DFT results

- amorphous Ga2O3, O atom (bonded to 3 Ga at 1.84 to 2.01 Å) (the higher in coupling of 2 such), defect-free, quenched sample 3: r2SCAN (remark: such values missed their lab check; a learned potential made the glass) ¹⁷O QCC (C_Q) 6.08 MHz, electric-field-gradient (EFG) asymmetry η 0.54
- gas-phase dissociative electron attachment e⁻ + Zr(OEt)3 → Zr(OEt)2 + OEt⁻: r²SCAN-D4//ωB97X-D3(BJ) (remark: not checked against measurements; a ground state's spin is unsure) thermochemical threshold E_th(0 K) 3.53 eV
- amorphous In-Ga-Zn-O (In:Ga:Zn = 1:1:4), Ga atom (bonded to 4 O; 3.35 Å from the defect) at an O vacancy holding one H (charge +1; as H on metal; the missing O was bonded to 4 Zn; nearest metals Zn at 1.9 Å, Zn at 2.1 Å, Zn at 2.4 Å, Zn at 2.8 Å and Zn at 2.9 Å): HSE06 on r²SCAN geometries (remark: such values missed their lab check; a learned potential made the glass) C_Q (e²qQ/h) of ⁷¹Ga 15.7 MHz
- clean (001) surface of silicon with 2×1 periodicity, reaction SiH2Cl2(g) → SiHCl2* + H* (dissociative adsorption; SiHCl2 goes to the P atom and H to the Si atom) at the two atoms of one dimer (bare Si and bare P), 2.36 nm² cell: r²SCAN+rVV10 transition-state interatomic distance of the Si–P bond made in the reaction 2.71 Å, transition-state interatomic distance of the H–Si bond made in the reaction 1.63 Å, R(Si-H) in the transition-state geometry, bond broken 1.67 Å, lower bound on the TS imaginary frequency 97 cm^-1
- native oxide of molybdenum, modeled as amorphous MoO3 with 4.1 OH per nm², reaction Hacac → acac* + H* (by O-H scission; Hacac = acetylacetone (enol)), 1.46 nm² cell, gas at 10 Pa: transition-state theory on r²SCAN+rVV10 (remark: this method missed its lab check on sticking probabilities; a structure isn't fully relaxed; one patch of a glass that a learned potential made; with estimated vibrations) log10 of the forward prefactor in s⁻¹ at 250 °C, with the adsorbed state as the initial state 12.9, log10 of the surface reaction rate constant relative to the adsorbed state, k in s⁻¹, T = 250 °C 8.3
- amorphous ternary oxide containing indium and zinc in a mole ratio of 2 to 1, Zn atom (bonded to 4 O; 3.43 Å from the defect) at an O vacancy holding one H (charge +1; as H on metal; the missing O was bonded to 2 In and 2 Zn; nearest metals In at 2.1 Å, Zn at 2.2 Å, Zn at 2.6 Å, In at 2.6 Å and Zn at 3.3 Å): r2SCAN (remark: such values missed their lab check; a learned potential made the glass) ⁶⁷Zn quadrupole coupling constant (C_Q) -24.9 MHz, electric-field-gradient (EFG) asymmetry η 0.34
- dihafnium silicide [I4/mcm]: rev-vdW-DF2 d_min(Hf-Hf) 2.902 Å, nearest Hf–Si separation 2.790 Å, d_min(Si-Si) 2.589 Å
- amorphous ternary oxide containing indium and zinc in a mole ratio of 1 to 1, In atom (bonded to 5 O; 2.86 Å from the defect) at interstitial H (charge +1; as a hydroxyl; nearest metals Zn at 2.4 Å, In at 2.5 Å, Zn at 2.6 Å, In at 2.6 Å and In at 2.7 Å): r2SCAN (remark: not checked against measurements; a learned potential made the glass; without the cell's charged background, about 0.2 eV higher per unit of positive charge; with the core hole its sign may differ) ΔE_B(In 1s, initial state) with respect to the pristine-film In average -0.25 eV, initial-state chemical shift of the In 1s XPS binding energy from the same atom's defect-free value -0.06 eV
- reaction MoO2Br2(g) + 2/3 NH3(g) → Mo(s) + 1/3 N2(g) + O2(g) + 2 HBr(g): CCSD(T) with measured sublimation enthalpies ΔH_r at 298 K 4.91 eV
- tetragonal (P42/nmc) ZrO2 co-doped with 6.25 at.% Al and 3.12 at.% W (cation basis), stress-free, one quasi-random Zr29Al2WO64 cell: HSE06 (remark: not checked against measurements; the tetragonal cell is distorted, and is tetragonal only on average) calculated band gap E_g (counting any defect levels) 4.67 eV
- gas-phase ion-pair formation e⁻ + SnH3(OiPr) → SnH2(OiPr)⁺ + H⁻ + e⁻: r²SCAN-D4//ωB97X-D3(BJ) (remark: not checked against measurements) thermochemical threshold E_th(0 K) 9.51 eV
- am-SiO2 with a surface concentration of 4.1 Si-CH3 moieties per nm², reacted BCl3 (split into CH3BCl2 (with CH3 from the slab, with no bond to the surface) and Cl (on Si)), coverage 0.69 per nm²: r²SCAN on r²SCAN+rVV10 geometries (remark: one small patch, and a learned potential made the glass; other products may be lower) E_vac(with adsorbate) − E_vac(without adsorbate) 0.37 eV
- Hf(NEt2)4 adsorbed on hydroxylated monoclinic ZrO2(-111), with 4.5 bridging OH per nm², coverage 0.56 per nm², reacted: HfC16H41N4 (with H from the surface, on O): r²SCAN+rVV10 (remark: not checked against measurements; other products may be lower) adsorption energy of the reacted state relative to the gas-phase molecule (negative if exothermic) -2.09 eV
- the gas-phase dissociative ionization e⁻ + RuH2F → RuHF⁺ + H + 2 e⁻: r²SCAN-D4//ωB97X-D3(BJ) (remark: not checked against measurements; a species has a lower, rearranged form) thermochemical threshold E_th(0 K) 11.29 eV
- the gas-phase reaction Al(N(CH3)2)2F → AlH(N(CH3)2)F + CH3NCH2: ωB97M(2)//PBE0-D3(BJ) (remark: the same calculation in ωB97M-V missed its lab check on main-group barriers) ΔH‡_298 (single step) 179.2 kJ mol⁻¹
- polar Pca2₁ phase of ZrO2 with 3.12 cat.% Mg and compensating vacancies on 1.56% of O sites, (111) film at -1% biaxial strain, one quasi-random Zr31MgO63 cell, single domain, axis 1 the long one and 3 along the polarization as counted from fluorite: r²SCAN+rVV10 (remark: not checked against measurements) piezoelectric tensor element e33 -1.71 C m⁻², piezoelectric tensor element e31 -1.31 C m⁻², piezoelectric tensor element e32 -1.87 C m⁻², piezoelectric tensor element e15 -0.21 C m⁻², piezoelectric tensor element e24 0.71 C m⁻²
- interstitial H in amorphous In-Ga-Zn oxide (In:Ga:Zn = 1:3:2): r2SCAN (remark: a learned potential made the glass; not checked against measurements; leaves out levels buried in the valence band; some of its traps are shallow in r2SCAN, and may ionise in a larger cell) standard deviation over sites of the filled Kohn-Sham defect level (charge -1, as a hydroxyl beside two trapped electrons) 0.39 eV
- wurtzite Al0.67Sc0.33N with La on 8.33% of the cation sites, (0001) film at +2% biaxial strain, one quasi-random Al28Sc16La4N48 cell: r2SCAN (remark: not checked against measurements) ε_11^S (static, ⊥ c) 11.55, static dielectric constant along c at fixed strain 16.60
- Ge–Si bond oxidation by H2O2 in aqueous solution for the Ge(OSiH3)(SiH3)2-SiH3 cluster model of SiGe beneath its native oxide, 3 further explicit waters, etchant at 1 mol/L, multistep oxidation: r²SCAN-D4/SMD//B3LYP-D4 (remark: this method missed its lab check; no saddle was found, so a constrained structure stands in for it) free energy of the second transition state (Ge–Si bond breaking) relative to the isolated reactants at 25 °C 75.6 kJ mol⁻¹
- dissociation of adsorbed CHNH2 into adsorbed CHNH and H on Ni(111): rev-vdW-DF2 N-H bond length in the transition state (breaking bond) 1.42 Å, ν_imag of the transition state (magnitude, slab frozen) 1287 cm^-1, net atomic Bader charges summed over the adsorbate in the transition state -0.28 e, change in forward activation energy on including zero-point energy -0.23 eV
- [NbO(NO3)(OH)2(H2O)2] dissolved in water, distorted octahedral, singlet, ligand bound by 1 O; ligand, in any protonation state: nitrate: B3LYP-D4/C-PCM with no outer waters d(O–H) of the most positively charged hydrogen 0.972 Å, vibrational ZPE 246.3 kJ mol⁻¹, coordination number of the Nb center 6
- a-Al2O3/a-SiO2 stack, O atom (bonded to 1 Si at 1.61 Å and 1 Al at 1.72 Å with an angle of 124°; 0.2 Å into the amorphous SiO2 from the interface) in a stack: HSE06 ΔSCF (remark: atoms' shifts narrowly missed their lab check; one small model of the interface; includes this model's interface dipole) oxygen 1s binding energy minus its average over the interior of the amorphous Al2O3 layer 0.06 eV
- initially pristine (10-10) surface of β-Si3N4 in which 3.0 nitrogen atoms per nm² have each been exchanged for 3 F, reaction N(surface) + 3/2 F2(g) → 3 F(surface) + 1/2 N2(g), 1.32 nm² cell: HSE06//r²SCAN+rVV10 (remark: not checked against measurements; a rebuilt layer, which a real surface needn't reach) mean reaction energy between zero coverage and this coverage -13.72 eV
- one Cr atom on free-standing monolayer 1H-WSe2 with one Se vacancy in the upper face: RPBE on r²SCAN+rVV10 geometries (remark: not checked against measurements; assumes that the spin changes freely) out-of-plane diffusion barrier across the sheet from the top side, from the landing site 2.83 eV, bottom-to-top penetration barrier (E_b) from the as-landed adsorbed state 1.21 eV
- the reaction Ru(EtCp)(dmpd)* → Ru(CH3C(CH)CHC(CH2)CH3)(EtCp)* + H* on Ru(0001) precovered with 0.6 dmpd per nm², 1.59 nm² cell, dmpd: 2,4-dimethylpentadienyl: harmonic transition-state theory on optB88-vdW//rev-vdW-DF2 (remark: the same calculation in rev-vdW-DF2 missed its lab check on clean surfaces' barriers; any barrier to entering the layer is left out; may be too fast, as any rise to the separated fragments isn't counted) log10 of the reactive sticking coefficient at 300 °C, neglecting site blocking by the layer 0.0
- gas-phase ion-pair formation e⁻ + MoCp2Cl → MoCpCl⁺ + Cp⁻ + e⁻: r²SCAN-D4//ωB97X-D3(BJ) (remark: not checked against measurements) thermochemical threshold E_th(0 K) 8.21 eV
- atomic Al adsorbed on Al/Sc-terminated Al3Sc(111) precovered with 9.5 C per nm², 1.16 nm² cell: RPBE//rev-vdW-DF2 (remark: the same calculation in rev-vdW-DF2 missed its lab check on clean surfaces; the surface itself rearranges; the layer rearranges into a lower form than its reference; may include a further rebuilding of the surface) formation energy with respect to Al(s) 0.21 eV, adsorption energy relative to that on the clean surface (positive = destabilized) 0.11 eV
- interstitial O2 molecule in amorphous In-Ga-Zn oxide (In:Ga:Zn = 5:1:3), at a site beside a void where it rests at charge 0 as a triplet O2 molecule, with O bonded to no metal, and O bonded to no metal: HISS (remark: a learned potential made the glass; not checked against measurements, and a related check on crystals missed; one site in one model) (2−/0) level's depth below the conduction band minimum 0.37 eV, (−/0) level's depth below the conduction band minimum 0.57 eV, (2−/−) level's depth below the conduction band minimum 0.16 eV
- gaseous ZnMe(hfac), name: (hexafluoroacetylacetonato)(methyl)zinc: r²SCAN-D4//ωB97X-D3(BJ) (remark: not checked against measurements) VIE 9.73 eV, adiabatic IP 9.51 eV, electron affinity at the fixed neutral geometry 1.28 eV, adiabatic EA 1.88 eV, vertical detachment energy of the anion 2.20 eV
- gas-phase ion-pair formation e⁻ + SiCpMe → SiCp⁺ + CH3⁻ + e⁻: r²SCAN-D4//ωB97X-D3(BJ) (remark: not checked against measurements) thermochemical threshold E_th(0 K) 7.92 eV
- gas-phase reaction InH2(NEtMe) → InH + HNEtMe: ωB97M-V//PBE0-D3(BJ) (remark: not checked against measurements) ΔH^‡(298 K), single step 204.1 kJ mol⁻¹, activation Gibbs energy ΔG‡ at 298 K and 1 bar for a single step 203 kJ mol⁻¹, activation Gibbs energy ΔG‡ at 500 K and 1 bar for a single step 202 kJ mol⁻¹, activation Gibbs energy ΔG‡ at 700 K and 1 bar for a single step 203 kJ mol⁻¹
- AlAs [F-43m], Frank partial of vacancy type, Burgers vector 1/3⟨111⟩, line along ⟨110⟩, fault plane (111), lowest core structure found, dipole array with cores 17 Å apart: r2SCAN (remark: not checked against measurements) elastic energy prefactor Kb²/(4π) of the dislocation line 0.333 eV/Å, volume change per unit dislocation length, Al/As core average 2.5 Å³/Å